BrTe2Tl5 [I4/mcm, #140], neutral vacant Br site, 32 atoms/cell by GGA-PBEsol (remark: doubtful) -> net spin magnetisation per cell 0.219 Bohr magnetons, largest local spin magnetic moment μ_spin 0.010 Bohr magnetons
CsF6HPt [C2, #5], substitutional Ga on the Pt site, substituted fraction x = 1/4 by GGA-PBEsol -> net spin magnetisation per cell 1 Bohr magnetons, largest local spin magnetic moment μ_spin 0.173 Bohr magnetons
zirconium(IV) molybdate [P-3m1, #164], substitutional Zn on the Mo site, dopant: Zn, 25% by r2SCAN+D3(BJ) -> net spin magnetisation per cell 4 Bohr magnetons
Pt5NiP [P4/mmm], Cu substituting for Ni, 1 in 4 by r²SCAN (remark: doubtful: the cells may be in different spin or electronic states, so their differences needn't come from the stated change) -> net spin magnetisation per cell 5.599 Bohr magnetons
AlGa6InN8 [F-43m, #216], neutral Cu in an interstitial position, 32 atoms/cell by r²SCAN (remark: doubtful) -> net spin magnetisation per cell 0.220 Bohr magnetons, largest local spin magnetic moment μ_spin 0.017 Bohr magnetons
Mg2AgF5 [Cmcm], O substituting for F (site 3 of 3), 1 in 30 by LDA -> net spin magnetisation per cell 1 Bohr magnetons, largest local spin magnetic moment μ_spin 0.360 Bohr magnetons
B2NbO6Rb [Pmn2_1, #31], substitutional Mo on the Nb site, substituted fraction x = 1/4 by vdW-DF -> net spin magnetisation per cell 1 Bohr magnetons, largest local spin magnetic moment μ_spin 0.772 Bohr magnetons
AlO4W [C2/m, #12], substitutional Fe on the Al site, substituted fraction x = 1/8 by GGA-PBEsol -> net spin magnetisation per cell 3 Bohr magnetons, largest local spin magnetic moment μ_spin 2.738 Bohr magnetons
AgO8Te2Y [I-4, #82], substitutional vanadium on the Te site (site 1 of 2), substituted fraction x = 1/8 by r²SCAN -> net spin magnetisation per cell 1 Bohr magnetons, largest local spin magnetic moment μ_spin 0.175 Bohr magnetons
BaB2SnO6 [R-3], V substituting for Sn, 1 in 4 by GGA-PBEsol -> net spin magnetisation per cell 0.999 Bohr magnetons, largest local spin magnetic moment μ_spin 0.955 Bohr magnetons
dolomite-type B2MnO6Sn, neutral H in an interstitial position, 40 atoms/cell by LDA -> net spin magnetisation per cell 19 Bohr magnetons, largest local spin magnetic moment μ_spin 4.784 Bohr magnetons
Li2H4O2BrI [Pmm2], neutral H vacancy (site 1 of 2), 40-atom cell by PBEsol+SOC -> net spin magnetisation per cell 0.981 Bohr magnetons, largest local spin magnetic moment μ_spin 0.318 Bohr magnetons, magnitude of the largest atomic orbital magnetic moment 0.063 Bohr magnetons
orthorhombic magnesium metasilicate perovskite, substitutional As on the O site (4-fold site), substituted fraction x = 1/24 by r2SCAN+SOC -> net spin magnetisation per cell 0.999 Bohr magnetons, largest local spin magnetic moment μ_spin 0.388 Bohr magnetons, magnitude of the largest atomic orbital magnetic moment 0.016 Bohr magnetons
SSeTlY [P6_3mc, #186], substitutional P on the Se site, substituted fraction x = 1/8 by LDA (remark: doubtful) -> net spin magnetisation per cell 0.230 Bohr magnetons, largest local spin magnetic moment μ_spin 0.093 Bohr magnetons
Ge2N8Si3Sn [Pm, #6], neutral vacant N site (site 6 of 8), 28 atoms/cell by revTPSS (remark: doubtful) -> net spin magnetisation per cell 0.492 Bohr magnetons, largest local spin magnetic moment μ_spin 0.065 Bohr magnetons
ilmenite-type zinc tin trioxide [R-3, #148], substitutional Sc on the Sn site, dopant: Sc, 12.5% by LDA -> net spin magnetisation per cell 0.997 Bohr magnetons, largest local spin magnetic moment μ_spin 0.105 Bohr magnetons
Cd3O4Zn [Pmn2_1, #31], substitutional P on the O site (site 2 of 3), substituted fraction x = 1/16 by r2SCAN+rVV10 -> net spin magnetisation per cell 1.003 Bohr magnetons, largest local spin magnetic moment μ_spin 0.353 Bohr magnetons
HgZn3S3Te [Cm], neutral Hg vacancy, 32-atom cell by LDA (remark: doubtful) -> net spin magnetisation per cell 0.426 Bohr magnetons, largest local spin magnetic moment μ_spin 0.111 Bohr magnetons
SSeZr [Pm, #6], substitutional Nb on the Zr site (next to 4 S and 2 Se), substituted fraction x = 1/8 by rev-vdW-DF2 (remark: doubtful) -> net spin magnetisation per cell 0.998 Bohr magnetons, largest local spin magnetic moment μ_spin 0.548 Bohr magnetons
MgCd4ZnTe6 [P3m1], Sb substituting for Te (site 5 of 6), 4.17% Sb by MS-PBEl (remark: doubtful: the moment doesn't fit the electron count, so bands are partly filled on this k-mesh) -> net spin magnetisation per cell 0.555 Bohr magnetons, largest local spin magnetic moment μ_spin 0.109 Bohr magnetons
Ca2I6Mn, substitutional Ag on the Mn site in a sheet, substituted fraction x = 1/4 by GGA-PBEsol (remark: doubtful: the moment doesn't fit the electron count, so bands are partly filled on this k-mesh) -> net spin magnetisation per cell 14.86 Bohr magnetons, largest local spin magnetic moment μ_spin 4.390 Bohr magnetons
manganese silicon telluride [P-31c, #163], neutral vacant Te site, 44 atoms/cell by r²SCAN (remark: not the ground state) -> net spin magnetisation per cell 60 Bohr magnetons, largest local spin magnetic moment μ_spin 4.627 Bohr magnetons
Cl5Cs2Ni [I4mm, #107], neutral vacant Cs site, 32 atoms/cell by GGA-PBEsol -> net spin magnetisation per cell 3 Bohr magnetons, largest local spin magnetic moment μ_spin 0.543 Bohr magnetons
O8Ti3Zn2 [C2/m, #12], neutral vacant Ti site (site 1 of 2), 26 atoms/cell by r2SCAN+D3(BJ) -> net spin magnetisation per cell 4 Bohr magnetons, largest local spin magnetic moment μ_spin 0.597 Bohr magnetons
geikielite (MgTiO3) [R-3], Cu substituting for Ti, 1 in 14 by GGA-PBEsol -> net spin magnetisation per cell 1 Bohr magnetons, largest local spin magnetic moment μ_spin 0.431 Bohr magnetons
Au2Cs2S4Sn [C2/c, #15], substitutional Ga on the Sn site, substituted fraction x = 1/4 by LDA -> net spin magnetisation per cell 1 Bohr magnetons
CdCu2S4Si [I-42m, #121], substitutional Tl on the Cd site, substituted fraction x = 1/5 by r2SCAN+D3(BJ)-ATM -> net spin magnetisation per cell 1 Bohr magnetons, largest local spin magnetic moment μ_spin 0.163 Bohr magnetons
Ag2GeTe3 [Cc, #9], substitutional Nb on the Ge site, substituted fraction x = 1/6 by PBE0 -> net spin magnetisation per cell 1 Bohr magnetons, largest local spin magnetic moment μ_spin 0.689 Bohr magnetons
calcium monoaluminate [P2_1/m, #11], substitutional Rh on the Ca site, substituted fraction x = 1/4 by TM -> net spin magnetisation per cell 3.001 Bohr magnetons, largest local spin magnetic moment μ_spin 2.299 Bohr magnetons
Fe4LaO12Sr3 [Im-3m, #229], neutral N in an interstitial position, 40 atoms/cell by HSEsol (remark: doubtful) -> net spin magnetisation per cell 33 Bohr magnetons
FeO8RbS2 [P-3, #147], neutral vacant O site (4-fold site), 36 atoms/cell by r2SCAN+rVV10 (remark: not the ground state) -> net spin magnetisation per cell 15 Bohr magnetons, largest local spin magnetic moment μ_spin 4.093 Bohr magnetons
AgCl2Li [I-42d, #122], substitutional S on the Cl site, substituted fraction x = 1/16 by LDA -> net spin magnetisation per cell 1 Bohr magnetons, largest local spin magnetic moment μ_spin 0.472 Bohr magnetons